## aluminum antimonide (110)/arsenic telluride (201) junction
r2SCAN+rVV10 results
work of separation (WoS): 0.317 J/m2
shortest nearest-neighbor distance across the interface: 2.71 angstrom
interface dipole Δ: 0.348 eV

## niobium-tin(100)/strontium oxide (100) junction
r2SCAN+rVV10 results
remark: this method failed a lab check: work of separation
work of separation (WoS): 1.64 J/m2

## magnesium(0001)/magnesium diboride (0001) junction
r2SCAN+rVV10 results
work of separation (WoS): 3.72 J/m2
shortest nearest-neighbor distance across the interface: 2.35 angstrom
contact potential difference Φ(Mg) − Φ(MgB$_{2}$): -1.70 eV

## barium sulfide (100)/barium germanate (001) junction
r2SCAN+rVV10 results
work of separation (WoS): 0.788 J/m2
shortest nearest-neighbor distance across the interface: 2.62 angstrom
interface dipole Δ: 0.754 eV

## Fm-3m LiF(100) on P4/nmm NaMgAs(001)
r2SCAN+rVV10 results
work of separation (WoS): 0.295 J/m2
shortest nearest-neighbor distance across the interface: 2.55 angstrom
interface dipole Δ: -0.226 eV

## lanthanum oxychloride (001)/rhombohedral germanium telluride (11$\bar{2}$0) junction
r2SCAN+rVV10 results
work of separation (WoS): 0.209 J/m2
shortest nearest-neighbor distance across the interface: 3.31 angstrom
interface dipole Δ: -0.0210 eV

## P63/mmc Sr(10-10) on F-43m BN(110)
r2SCAN+rVV10 results
remark: this method failed a lab check: work of separation
work of separation (WoS): 1.02 J/m2

## P63/mmc Sr(0001) on P63/mmc Ti3Al(0001)
r2SCAN+rVV10 results
work of separation (WoS): 1.84 J/m2
shortest nearest-neighbor distance across the interface: 3.06 angstrom
contact potential difference Φ(Sr) − Φ(Ti$_{3}$Al): -1.61 eV

## Fm-3m Al(100) on Fm-3m NiO(100)
r2SCAN+rVV10 results
remark: this method failed a lab check: work of separation
work of separation (WoS): 2.40 J/m2

## magnesium fluoride (100)/Te$_{2}$SO$_{7}$(010) junction
r2SCAN+rVV10 results
work of separation (WoS): 0.311 J/m2
shortest nearest-neighbor distance across the interface: 2.09 angstrom
interface dipole Δ: 1.02 eV

## calcium fluoride (110)/lanthanum zirconate (110) junction
r2SCAN+rVV10 results
work of separation (WoS): 1.10 J/m2
shortest nearest-neighbor distance across the interface: 2.25 angstrom
interface dipole Δ: -0.258 eV

## cubic copper(I) iodide (110)/RbYS$_{2}$(10$\bar{1}$4) junction
r2SCAN+rVV10 results
work of separation (WoS): 0.519 J/m2
shortest nearest-neighbor distance across the interface: 2.16 angstrom
interface dipole Δ: 1.71 eV

## Fm-3m CaS(100) on R-3m RbYS2(0001)
r2SCAN+rVV10 results
work of separation (WoS): 0.154 J/m2
shortest nearest-neighbor distance across the interface: 3.55 angstrom
interface dipole Δ: 0.238 eV

## body-centered cubic tungsten(100)/hafnium nitride (100) junction, fit 2
r2SCAN+rVV10 results
work of separation (WoS): 3.23 J/m2
shortest nearest-neighbor distance across the interface: 2.47 angstrom
contact potential difference Φ(W) − Φ(HfN): 2.01 eV

## silver(110)/tin dioxide (100) junction, fit 2
r2SCAN+rVV10 results
remark: this method failed a lab check: work of separation
work of separation (WoS): 1.06 J/m2

## calcium titanate (001)/copper gallium diselenide (110) junction
r2SCAN+rVV10 results
work of separation (WoS): 1.08 J/m2
shortest nearest-neighbor distance across the interface: 1.90 angstrom
interface dipole Δ: -1.44 eV